First-principles data

Compound; System; Method; Remark; Vertical ionization energy [eV]; Adiabatic ionization energy [eV]; Adiabatic electron affinity [eV]; Anion vertical detachment energy [eV]
gaseous InMe2Br; name: bromodimethylindium; B2GP-PLYP-D3(BJ)//ωB97X-D3(BJ); not checked against measurements; 9.39; 8.78; 0.85; 1.75